DFT results

Compound & Space group & Theory & Gap slope with pressure [meV/GPa] & Computed gap slope with log volume [eV] & Computed least direct gap slope with log volume [eV] & Log moment slope with log volume & Hydrostatic bulk modulus [GPa] \\
\hline
Lu5Ru2O12 & C2/m & r2SCAN & 1.5 & -0.27 & -0.29 & 0.26 & 183 \\